| Compound | Space group | Theory | Electron effective mass m* [m0] |
|---|---|---|---|
| Al2PSbO8 | Cmmm, No. 65 | LDA | 0.36 |